Simulation summary

Calculations on Tl2SnPbS3 (space group Cm) with CAM-B3LYP (remark: doubtful: it includes the strain energy of another functional's geometry) yield a ΔE_mix vs. C2/m Tl2Pb2S3 and C2/m Tl2Sn2S3 of -1.376 meV/atom.